r²SCAN run on monoclinic Au₈In₃Sn (Cm, monoclinic) (remark: metallic, and in good metals electrons carry most of the heat) finished: Pugh's ratio B/G = 7.20, longitudinal acoustic velocity = 2.78 km s⁻¹, shear sound velocity = 0.95 km s⁻¹, Debye sound velocity v_D = 1.08 km s⁻¹, Debye temperature θ_D = 116 K, minimum phonon thermal conductivity = 0.34 W/m·K
r²SCAN run on rhombohedral V₁₁W₂ (R3̄m, rhombohedral) finished: μ_W = -0.06 μB
r2SCAN+rVV10 run on monoclinic Ba₃Au₂Bi₂ (C2/m, monoclinic) finished: Ba 5p PDOS per atom integrated over occupied states = 6.0, normalized first moment of the occupied Ba 5p projected density of states about E_F = -14.03 eV, Au 5d PDOS per atom integrated over occupied states = 9.8, normalized first moment of the occupied Au 5d projected density of states about E_F = -4.31 eV, Bi 6s PDOS per atom integrated over occupied states = 1.9, normalized first moment of the occupied Bi 6s projected density of states about E_F = -10.60 eV
r²SCAN run on hexagonal ZrNi₂Al₃ (P6/mmm, hexagonal) finished: absorption cross section per unit volume of a small sphere in water from 400 to 700 nm = 15 μm²/μm³, absorption cross section per unit volume of a small sphere in water from 700 to 1350 nm = 6.0 μm²/μm³
r²SCAN run on orthorhombic MgRuB (Cmcm, orthorhombic) finished: interband ε_2 averaged over 800–2500 nm = 9.0
r²SCAN run on tetragonal MgHf₂Co₂Ir₂Al (P4̄m2, tetragonal) finished: N(E_F) = 0.27 per eV per atom
r2SCAN+rVV10 run on monoclinic BaAg₂SiSe₃S (Cm, monoclinic) finished: principal component of the electric field gradient at the silver site = 10.7 ×10²¹ V/m², Ag quadrupolar asymmetry parameter η_Q = 0.02, principal component of the electric field gradient at the barium site = -2.49 ×10²¹ V/m², Ba quadrupolar asymmetry parameter η_Q = 0.72, magnitude of the Ba quadrupole coupling constant = 14.2 MHz, highest ν_NQR(Ba) = 7.68 MHz
r²SCAN run on tetragonal Na₂Sr₂Zn (I4/mmm, tetragonal) finished: volume = 37.5 Å3/atom
r²SCAN run on orthorhombic VRhAu (Cmcm, orthorhombic) finished: V 3d PDOS per atom integrated over occupied states = 3.9, normalized first moment of the occupied V 3d projected density of states about E_F = -2.07 eV, Rh 4d PDOS per atom integrated over occupied states = 8.3, normalized first moment of the occupied Rh 4d projected density of states about E_F = -2.99 eV, Au 5d PDOS per atom integrated over occupied states = 9.7, normalized first moment of the occupied Au 5d projected density of states about E_F = -4.55 eV
r²SCAN run on Hf4Ru5Sn (P4/mmm) finished: interband imaginary permittivity ε″ at 0.5 eV = 25, interband imaginary permittivity ε″ at 0.75 eV = 31, interband imaginary permittivity ε″ at 1 eV = 28, interband imaginary permittivity ε″ at 1.25 eV = 24, interband imaginary permittivity ε″ at 1.5 eV = 24, interband imaginary permittivity ε″ at 2 eV = 20
r2SCAN with spin–orbit coupling run on hexagonal RbLiBeF₄ (P6₃, hexagonal) finished: spin splitting of the valence band = 21 meV, magnitude of the conduction-band spin splitting = 0.00 meV
r2SCAN+rVV10 run on monoclinic Rb₃Ba₂US₆ (C2/m, monoclinic) finished: mean Rb Bader volume = 29.5 Å^3, mean Ba Bader volume = 27.7 Å^3, mean U Bader volume = 18.8 Å^3, mean S Bader volume = 36.0 Å^3
r2SCAN+rVV10 run on CsPaBr4 (C2/m) finished: minimum Pa–Br interatomic distance = 2.98 angstrom, minimum Cs–Br interatomic distance = 3.57 angstrom
HSE06 run on monoclinic NaSrBiO₃ (P2₁/m, monoclinic) finished: calculated band gap = 3.31 eV
r²SCAN run on MgTiAg2 (Fm-3m) finished: mean Mg Bader volume = 5.9 Å^3, mean Ti Bader volume = 12.3 Å^3, mean Ag Bader volume = 26.0 Å^3
r²SCAN run on tetragonal Mg₆ZnIn₂ (P4₂/mnm, tetragonal) finished: interband imaginary permittivity ε″ at 0.5 eV = 118, interband imaginary permittivity ε″ at 0.75 eV = 74, interband imaginary permittivity ε″ at 1 eV = 58, interband imaginary permittivity ε″ at 1.25 eV = 51, interband imaginary permittivity ε″ at 1.5 eV = 36, interband imaginary permittivity ε″ at 2 eV = 15